r2SCAN+rVV10 predicts that a supported Ni_4 cluster on bare GaN(10-10) (most stable structure that is 3D or stands on the surface) has a shortest Ni-Ni distance in the cluster of 2.24 Å, a shortest interatomic distance to N in the surface of 1.90 Å, a Q_Bader of the cluster of 0.41 e, a ms of the cluster (Hirshfeld, net) of 2.1 μ_B and an E_adh (vs. isolated cluster at its as-adsorbed geometry, positive if bound) of 5.93 eV.
r2SCAN+rVV10 gives a supported Ni_5 cluster on bare NiAl(110) (most stable structure that is 3D or stands on the surface) (remark: the program warned about an electronic state) a shortest Ni-Ni distance in the cluster of 2.27 Å, a shortest interatomic distance to Al in the surface of 2.31 Å, a ms of the cluster (Hirshfeld, net) of 4.2 μ_B and an E_adh (vs. isolated cluster at its as-adsorbed geometry, positive if bound) of 9.02 eV.
r2SCAN+rVV10 gives Ni_2 on graphene (most stable of the structures adsorbed flat) a shortest Ni-Ni distance in the cluster of 2.23 Å, a shortest interatomic distance to C in the surface of 2.04 Å, a Q_Bader of the cluster of 0.43 e, a ms of the cluster (Hirshfeld, net) of 2.0 μ_B and an E_adh (vs. isolated cluster at its as-adsorbed geometry, positive if bound) of 1.42 eV.
r2SCAN+rVV10 gives Ni_5 cluster on the clean α-Al2O3(0001) surface (most stable of the structures adsorbed flat) (remark: the flat form isn't level) a shortest Ni-Ni distance in the cluster of 2.26 Å, a shortest interatomic distance to O in the surface of 1.97 Å, a Q_Bader of the cluster of 0.02 e, a ms of the cluster (Hirshfeld, net) of 5.6 μ_B and an E_adh (vs. isolated cluster at its as-adsorbed geometry, positive if bound) of 6.88 eV.